Simulation summary

Ta2RhSi2 in C2/m; DFT-r2SCAN; average atomic basin volume of tantalum from Bader analysis: 14.7 Å^3; average atomic basin volume of rhodium from Bader analysis: 17.5 Å^3; average atomic basin volume of silicon from Bader analysis: 13.8 Å^3
chromium mononitride (CrN) in I41md; DFT-r2SCAN; ε″ (interband, 3 eV): 15; ε″ (interband, 5 eV): 11
Li2MgBr4 in Cmmm; DFT-r2SCAN; electron effective mass along the c axis: 0.31 m_0; m_e* along b: 0.35 m_0; effective electron mass in the a direction: 0.36 m_0
C10H8ClMnN3O2 in P-1; r2SCAN+rVV10; elastic constant C45: -1.7 GPa; elastic constant C46: 1.0 GPa; elastic constant C56: -2.0 GPa